Computed values

| Crystal | Case | Method | Remark | Asymptotic reaction energy (separated reactants to separated products) [eV] |
|---|---|---|---|---|
| a Si dangling bond (backed by two Si and one O) near the interface of Al-doped HfO2/SiO2 on Si(001) | 0.4 Å into the Si from interface 4, the lower (001) face of Si against SiO2, total charge 0, reaction: Si• + H2 → Si-H + H | RPBE | one path at one site in one model; an end point may not be fully relaxed; the same calculation in HSE06 missed its lab check | 1.09 |
| threefold-coordinated Si atom (O_3≡Si•) near the interface of SiO2 on Si(001) (model 3) | 3.6 Å into the amorphous SiO2 from interface 2, total charge 0, reaction: Si• + HF → Si-F + H | HISS | one path at one site in one model; not checked against measurements | -1.14 |